Q: What does HSE06 on r2SCAN geometries give for an In atom (bonded to 6 O at 2.06 to 2.63 Å) in amorphous indium zinc oxide with an atomic In:Zn ratio of 5:1 (defect-free, quenched sample 3) (remark: such values missed their lab check, which had only other elements; a learned potential made the glass)?
A: The indium-115 quadrupolar coupling C_Q is 249 MHz.

Task: estimate the r²SCAN result for an In atom (bonded to 5 O; 3.40 Å from the defect) at an O vacancy (charge +2; the missing O was bonded to 3 In; nearest metals In at 2.0 Å, In at 2.0 Å, In at 2.2 Å, In at 3.4 Å and In at 3.4 Å) in amorphous indium zinc oxide with an atomic In:Zn ratio of 2:1 (remark: such values missed their lab check, which had only other elements; a learned potential made the glass).
Answer: indium-115 quadrupolar coupling C_Q 148 MHz and η (EFG) 0.76